Calculated properties

compound; symmetry; method; remark; elastic tensor component C11 [GPa]; elastic tensor component C12 [GPa]; elastic tensor component C13 [GPa]; elastic tensor component C33 [GPa]; elastic tensor component C44 [GPa]
La3Ru2NiSn3; P-62m; r2SCAN meta-GGA; doubtful: the cell is unstable against strain in DFT; 91.10; 128.7; 69.17; 151.7; 44.51
LaY2O4I; P4/mmm, No. 123; MACE-MPA-0 (machine-learned potential); -; 165.9; 51.43; 19.45; 73.19; -10.84
Pd4SnSb; P4mm, No. 99; HSE06 hybrid DFT; doubtful: the cell is unstable against strain in DFT; 135.7; 141.1; 113.8; 223.1; -123.2
KInO2; R-3m, No. 166; DFT (PBEsol); doubtful: the cell is unstable against strain in DFT; 140.7; 51.12; 31.58; 252.3; -38.49